Calculations on the band of the N-C stretch of CH3 bonded to N (mixed with the torsion of OH bonded to Si; C-C stretch of CH3 bonded to C; the lower in wavenumber of 2 such; one mode per cell) at the reacting site after the step O-H* + Hf(NEtMe)4 → O-Hf(NEtMe)3* + HNEtMe on OH-terminated α-cristobalite SiO2(101) with 4.9 single Si-OH groups per nm² (simulation cell of 1.6 nm²) with r²SCAN+rVV10 (remark: such values missed their lab check in r2SCAN+rVV10; the product may have lower forms) yield a harmonic wavenumber of 1000 cm⁻¹.